crystal, symmetry, functional, reflectance at a wavelength of 450 nm [%], reflectance at a wavelength of 550 nm [%], reflectance at a wavelength of 633 nm [%], reflectance at a wavelength of 650 nm [%]
Cu3Ga4InY2, "P-4m2, no. 115", r²SCAN, 49, 52, 50, 50
InPd2Pt, "Pmmn, no. 59", r²SCAN, 53, 59, 62, 63
As2Cl3La4, "P-3m1, no. 164", r2SCAN+rVV10, 20, 14, 7, 8
Y2Se5, Cmcm, r2SCAN+rVV10, 21, 61, 66, 67
AsSY, "Pnma, no. 62", r²SCAN, 36, 44, 49, 49
Ti3NiC, Cmcm, r²SCAN, 44, 45, 55, 56
Sr2MgAu2Zn, Ibam, r²SCAN, 67, 60, 59, 60
SbTeSe3, P21/m, r2SCAN+rVV10, 48, 42, 40, 39
Ga6Pt4Sr, "P-6m2, no. 187", r²SCAN, 53, 66, 69, 70
CaMgPt2Sc, "I-4m2, no. 119", r²SCAN, 40, 44, 44, 46
Am2NpO6, "P-3m1, no. 164", r2SCAN+U, 12, 13, 10, 10
Au2Si2Th, "I4/mmm, no. 139", r²SCAN, 55, 55, 53, 53
Cu4Ge2Si2Y3, "Immm, no. 71", r²SCAN, 49, 46, 49, 50
GaNiRuTi, "F-43m, no. 216", r²SCAN, 53, 50, 49, 50
AlCu11Y, "C2/m, no. 12", r²SCAN, 59, 62, 73, 74
CuNaSTe2Zr, "C2/m, no. 12", r²SCAN, 33, 41, 37, 37